Computed values

1. Ti2Co2Pd [P4/mbm]: GGA-PBEsol ΔH<sub>f</sub> -0.4 eV atom⁻¹